Simulation summary

Within DFT-PBEsol, Ni2CoCuSn4 (#164) is found to have an energy of formation of -0.18 eV/atom.
Within vdW-DF2, CePtSi (#194) is found to have an energy of formation of -1.06 eV/atom.
Within rMS-RPBEl, SnHfReS6 (#156) (remark: doubtful: it includes the strain energy of another functional's geometry) is found to have an energy of formation of -0.53 eV/atom.
SrCdSCl2 (#10) was studied in DFT-r2SCAN (remark: doubtful: it includes the strain energy of another functional's geometry), where its energy of formation equals -1.85 eV/atom.
Within r2SCAN+rVV10, C4H6N6Se3 (C2/c) is found to have an energy of formation of 0.04 eV/atom.
Pb3GeO (#221) was studied in DFT-r2SCAN, where its energy of formation equals -0.18 eV/atom.
Within DFT-HSE06, MgGaAlS3Se (Cc) is found to have an energy of formation of -1.09 eV/atom.
Cd3Al2Se6 (#146) was studied in AM05 (remark: doubtful: it includes the strain energy of another functional's geometry), where its energy of formation equals -0.68 eV/atom.